Simulation summary

[r2SCAN+rVV10] Ag3Hg2In3Te8 (P-4): rms displacement along one axis at 298 K (Ag) = 0.188 Å, rms displacement along one axis at 298 K (Hg) = 0.200 Å, rms displacement along one axis at 298 K (In) = 0.138 Å, rms displacement along one axis at 298 K (Te) = 0.142 Å
[r2SCAN] Ti4N3 (Cmmm, #65): rms displacement along one axis at 298 K (Ti) = 0.056 Å, rms displacement along one axis at 298 K (N) = 0.060 Å
[r2SCAN] ordered inverse spinel Ga2MgO4 (P4_122, #91): rms displacement along one axis at 298 K (Mg) = 0.066 Å, rms displacement along one axis at 298 K (Ga) = 0.058 Å, rms displacement along one axis at 298 K (O) = 0.065 Å
[r2SCAN] W5Ge3 (I4/mcm, #140): rms displacement along one axis at 298 K (W) = 0.063 Å, rms displacement along one axis at 298 K (Ge) = 0.067 Å
[r2SCAN] PtZnLa2O6 (R-3, #148): rms displacement along one axis at 298 K (La) = 0.082 Å, rms displacement along one axis at 298 K (Zn) = 0.074 Å, rms displacement along one axis at 298 K (Pt) = 0.056 Å, rms displacement along one axis at 298 K (O) = 0.107 Å
[r2SCAN] V2Co21B6 (Fm-3m): rms displacement along one axis at 298 K (V) = 0.067 Å, rms displacement along one axis at 298 K (Co) = 0.061 Å, rms displacement along one axis at 298 K (B) = 0.069 Å
[r2SCAN] alpha-EuB2O4: rms displacement along one axis at 298 K (Eu) = 0.089 Å, rms displacement along one axis at 298 K (B) = 0.093 Å, rms displacement along one axis at 298 K (O) = 0.112 Å
[r2SCAN] Sc2S3 (Fddd, #70): rms displacement along one axis at 298 K (Sc) = 0.086 Å, rms displacement along one axis at 298 K (S) = 0.085 Å
[r2SCAN] Al2Ca3Si3O12 (Ia-3d, #230): rms displacement along one axis at 298 K (Ca) = 0.068 Å, rms displacement along one axis at 298 K (Al) = 0.059 Å, rms displacement along one axis at 298 K (Si) = 0.053 Å, rms displacement along one axis at 298 K (O) = 0.066 Å
[r2SCAN+U] MnCuTeO6 (P4_2nm, #102): rms displacement along one axis at 298 K (Cu) = 0.063 Å, rms displacement along one axis at 298 K (Mn) = 0.058 Å, rms displacement along one axis at 298 K (Te) = 0.053 Å, rms displacement along one axis at 298 K (O) = 0.077 Å
[r2SCAN+U] MnMg3O4 (Pmmm, #47): rms displacement along one axis at 298 K (Mg) = 0.066 Å, rms displacement along one axis at 298 K (Mn) = 0.066 Å, rms displacement along one axis at 298 K (O) = 0.067 Å
[r2SCAN+rVV10] ScTlSe2 (R-3m, #166): rms displacement along one axis at 298 K (Tl) = 0.148 Å, rms displacement along one axis at 298 K (Sc) = 0.094 Å, rms displacement along one axis at 298 K (Se) = 0.093 Å